Calculated properties

4H-SiC, Ta replacing C, 2a site, 4-fold coordinated by Si, average neighbour distance 1.89 Å, at the chemical potentials giving the lowest formation energy, μ_Ta = -0.98 eV and μ_C = -0.39 eV referenced to the elements
functional: r2SCAN with HSE06 band edges
remark: not converged with the cell's size; an unsure finite-size correction; not checked against measurements
formation energy at the VBM for charge state +3: 5.90 eV

indium gallium oxide (amorphous, 1 In per 1 Ga), O atom (bonded to 1 In and 2 Ga; to 2 In and 1 Ga without the defect; 1.98 Å from the defect) at an O vacancy holding one H (charge +1; as H on metal; the missing O was bonded to 1 In and 2 Ga; nearest metals Ga at 1.8 Å, Ga at 2.2 Å, In at 2.5 Å, Ga at 2.8 Å and In at 3.6 Å)
functional: r2SCAN
remark: not checked against measurements; a learned potential made the glass; without the cell's charged background, about 0.2 eV higher per unit of positive charge; with the core hole its sign may differ
initial-state O 1s core-level binding energy shift relative to the O average in the defect-free film: -0.18 eV
initial-state chemical shift of the O 1s XPS binding energy from the same atom's defect-free value: 0.26 eV

HfZrO4 [Pc], Ga on Hf's site, net spin 2 μB at charge +1 and 1 μB at charge 0, in a metastable form at charge +1
functional: r2SCAN + one-dimensional multiphonon theory with HSE06 coupling
remark: the same atoms are lower as another defect; one charge would lose its carrier to a band; the host also self-traps holes; from an extrapolated curve; near or past the s-wave limit, so it only shows fast capture; such values missed their lab check badly, and real capture can be far faster
direct nonradiative multiphonon hole capture cross section at room temperature, initial charge state 0: 4.8e-18 cm²

Lu₂Cu₂In [P4/mbm, tetragonal], DFT-r2SCAN optimised crystal structure
functional: HSE06 + Boltzmann transport with a constant mean free path
remark: the same calculation in r2SCAN missed its lab check; so anisotropic that a polycrystal's value can lie far from the mean
Hall carrier concentration nH at 295 K (from the magnitude of the mean RH): 4.61 ×10²² cm⁻³
Hall mobility at 295 K normalized to a 1 nm mean free path: 1.09 cm2/V·s

the gas-phase reaction Hf(vinyl)Cl3 → HfCl3 + vinyl
functional: a collision-limit estimate on PBE0-D3(BJ)
remark: not checked against measurements
log10 of the upper limit to the high-pressure-limit rate constant (s⁻¹) at 200 °C: -19.9
log10 of the upper limit to the high-pressure-limit rate constant (s⁻¹) at 300 °C: -13.2
log10 of the upper limit to the high-pressure-limit rate constant (s⁻¹) at 400 °C: -8.5

VSi2 [P6222], interstitial B
functional: RPBE
remark: not checked against measurements
ΔEf relative to the most stable B site (V-rich limit set by E_f = 0 for a native defect): 0.81 eV
ΔEf relative to the most stable B site (Si-rich limit set by E_f = 0 for a native defect): 0.00 eV
relative formation energy of B (most stable site = 0) at chemical potentials midway between the two limits: 0.00 eV

Ge–Si bond cleavage in Ge(SiH₃)(OH)₂-SiH₃ (a cluster model of SiGe) by F⁻ in aqueous solution, 3 extra explicit H2O, [etchant] = 1 M, associative pathway
functional: PBE0-D3(BJ)/SMD//B3LYP-D4
remark: this method missed its lab check; ωB97M-V's barriers for Ge and SiGe are far above those from measured etch rates
Gibbs free energy of activation ΔG‡ at 25 °C for the greatest climb from the reactants or any previously reached minimum: 122.4 kJ/mol
decadic logarithm of the Eyring–Polanyi rate per bond in s⁻¹ at 25 °C with etchant at 1 mol dm⁻³: -8.6

the gas-phase ion-pair formation e⁻ + Mo(dmae) → Mo⁻ + dmae⁺ (rearranged) + e⁻, dmae: 2-dimethylaminoethoxo
functional: PBE0-D3(BJ)//ωB97X-D3(BJ)
remark: not checked against measurements
thermochemical threshold Eth(0 K): 7.78 eV

clean (0001) surface of Ru, reaction Br* + H* → HBr (ligand's removal by adsorbed hydrogen; following HBr → Br* + H*), cell cross-section 1.01 nm² parallel to the surface
functional: transition-state theory on RPBE//r2SCAN+rVV10
remark: not checked against measurements; the products lie above the transition state
log10 of the rate constant in s⁻¹ at 100 °C: -13.4
log10 of the rate constant in s⁻¹ at 200 °C: -7.5
log10 of the rate constant in s⁻¹ at 300 °C: -3.6
log10 of the rate constant in s⁻¹ at 400 °C: -0.9

the reaction Rh(acac)(cod)(g) + 3/4 CH3OH(g) → Rh(s) + CH2CO(g) + 5 C2H4(g) + 7/4 CO(g), acac: acetylacetonate, cod: 1,5-cyclooctadiene
functional: rev-vdW-DF2
remark: this method missed its lab check, putting depositions too far uphill
reaction energy (electronic): 6.03 eV
ΔG_rxn (200 °C, each gas at 1 bar): 0.48 eV
ΔG_rxn (300 °C, each gas at 1 bar): -0.55 eV
ΔG_rxn (400 °C, each gas at 1 bar): -1.57 eV

vacancy-compensated Cd-doped Pca2₁ HfO₂, Cd on 3.12% of cation sites and vacancies on 1.56% of O sites, stress-free boundary conditions, one quasirandom Hf₃₁CdO₆₃ simulation cell, whole-cell polarization switching that swaps polar and spacer layers
functional: r2SCAN
remark: the same calculation in r2SCAN+rVV10 missed its lab check; another path to the same state is lower; real films switch at far lower fields
intrinsic coercive field for forward switching, from the steepest slope of the energy path: 15.9 MV/cm
intrinsic switching field from the maximum slope of the energy path, backward: 13.3 MV/cm

β-Si3N4 [P63/m], interstitial Si, net spin 0 μB at charge 0 and 1 μB at charge -1
functional: DD-r2SCAN
remark: the spin is unsure
mass-weighted displacement ΔQ between charge states 0 and -1: 4.00 amu^½ Å
peak atomic displacement for the 0/-1 charge-state pair: 0.65 angstrom